DFT results

formula	case	method	remark	result
a-SiO2 (4.1 OH/nm²)	gain peak (mostly the rock of CH3 bonded to N; the higher in wavenumber of 2 such) in the infrared difference spectrum (after less before, reacting groups only, field normal to the surface, 20 cm-1 line width) of the step O-H* + SiMe2(NMe2)2 → O-SiMe(NMe2)2* + CH4, supercell cross-section 1.5 nm²	r²SCAN+rVV10	such values missed their lab check in r2SCAN+rVV10; one small patch, and a learned potential made the glass; the product may have lower forms	harmonic frequency 1271 1/cm
H-terminated Si(100)-(2×1) (one H per dimer atom)	band of the symmetric C-H stretch of CH3 bonded to C (one mode per cell) at the reacting site after the step Si-H* + Si(nPr)Cl3 → Si-Si(nPr)Cl2* + HCl, supercell cross-section 1.2 nm²	r²SCAN+rVV10	the product may have lower forms	harmonic frequency 3013 1/cm; anharmonic frequency (Morse estimate) 2883 1/cm; harmonic wavenumber ν̃ of the deuterated analogue (D instead of H) 2164 1/cm